DFT results

crystal & space group & system & method & result & expt. \\
\hline
MgNiMnF6 & P-421m & - & r2SCAN+U & calculated density 3.97 g/cc; ΔE vs. competing phases 7 meV per atom & - \\
SrTe3 & P-421m & - & r2SCAN+rVV10 & calculated density 5.92 g/cc; ΔE vs. competing phases 74 meV per atom; energy of cohesion 3.29 eV per atom & - \\
Cs3RbPb2Ge2 & I-42d & - & r2SCAN+rVV10 & calculated density 5.27 g/cc; ΔE vs. competing phases 17 meV per atom; energy of cohesion 2.53 eV per atom & - \\
Ta3N & R-3c & - & DFT (r2SCAN) & calculated density 15.75 g/cc; ΔE vs. competing phases 59 meV per atom; electronic DOS g(E_F) 0.56 per eV per atom & - \\
wulfenite (PbMoO4) & I41/a & - & r2SCAN+U & calculated density 6.79 g/cc; ΔE vs. competing phases -85 meV per atom & density 6.7 g/cm³ (tetragonal, 298 K) \\
Ti8NbSi2 & Pbam & - & DFT (LDA) & calculated density 5.19 g/cc; ΔE vs. competing phases 39 meV per atom; electronic DOS g(E_F) 1.17 per eV per atom & - \\
Rb2SnSiTe4 & P21/c & - & r2SCAN+rVV10 & calculated density 4.60 g/cc; ΔE vs. competing phases -1 meV per atom; energy of cohesion 3.17 eV per atom & - \\
PbSe3 & P-421m & - & r2SCAN+rVV10 & calculated density 7.28 g/cc; ΔE vs. competing phases 93 meV per atom; energy of cohesion 3.04 eV per atom & - \\
Tl2LaAgTe3 & Cmcm & - & DFT (r2SCAN) & calculated density 6.39 g/cc; ΔE vs. competing phases 83 meV per atom; energy of cohesion 3.34 eV per atom & - \\
CaScHg2 & Fm-3m & - & DFT (r2SCAN) & calculated density 8.55 g/cc; ΔE vs. competing phases 46 meV per atom; energy of cohesion 2.26 eV per atom; electronic DOS g(E_F) 0.58 per eV per atom & - \\
BeGeAs2 & I-42d & - & DFT (r2SCAN) & calculated density 4.85 g/cc; ΔE vs. competing phases -65 meV per atom; energy of cohesion 3.59 eV per atom & - \\
GeSi2O6 & P43212 & - & DFT (r2SCAN) & calculated density 2.89 g/cc; ΔE vs. competing phases 36 meV per atom; energy of cohesion 5.95 eV per atom & - \\
chalcopyrite CuBTe2 & - & - & DFT (r2SCAN) & calculated density 6.32 g/cc; ΔE vs. competing phases 146 meV per atom; energy of cohesion 3.56 eV per atom & - \\
KGe2Si5Sb & R3m & - & r2SCAN+rVV10 & calculated density 3.44 g/cc; ΔE vs. competing phases 111 meV per atom; energy of cohesion 4.01 eV per atom; electronic DOS g(E_F) 0.14 per eV per atom & - \\
ZrTiNb2O6N2 & P-1 & - & DFT (r2SCAN) & calculated density 5.73 g/cc; ΔE vs. competing phases 31 meV per atom; energy of cohesion 6.89 eV per atom & - \\
BaInO & Pmmm & - & DFT (r2SCAN) & calculated density 6.35 g/cc; ΔE vs. competing phases 68 meV per atom; energy of cohesion 4.22 eV per atom; electronic DOS g(E_F) 0.15 per eV per atom & - \\
Cs5SiBiAs2 & Pnma & - & DFT (r2SCAN) & calculated density 4.58 g/cc; ΔE vs. competing phases 19 meV per atom; energy of cohesion 2.33 eV per atom & - \\
ScAl5N5 & P3m1 & - & DFT (r2SCAN) & calculated density 3.31 g/cc; ΔE vs. competing phases 62 meV per atom; energy of cohesion 5.71 eV per atom; electronic DOS g(E_F) 0.09 per eV per atom & - \\
Y3InSe6 & Cmc21 & - & r2SCAN+rVV10 & calculated density 5.34 g/cc; ΔE vs. competing phases 17 meV per atom; energy of cohesion 4.98 eV per atom & - \\
PrFeO4 & Cmc21 & - & DFT (r2SCAN) & calculated density 6.24 g/cc; ΔE vs. competing phases 21 meV per atom & - \\
CsDySb2Se5 & Pnma & - & r2SCAN+rVV10 & calculated density 5.66 g/cc; ΔE vs. competing phases 5 meV per atom & - \\
ScRh2In & P63/mmc & - & DFT (r2SCAN) & calculated density 8.51 g/cc; ΔE vs. competing phases 294 meV per atom; energy of cohesion 4.96 eV per atom; electronic DOS g(E_F) 0.72 per eV per atom & - \\
hexagonal YGaO3 & P63cm & - & DFT (r2SCAN) & calculated density 5.58 g/cc; ΔE vs. competing phases 38 meV per atom; energy of cohesion 6.09 eV per atom & - \\
In3SnO6 & C2 & no spin & r2SCAN+rVV10 & calculated density 6.99 g/cc; energy of cohesion 4.64 eV per atom & - \\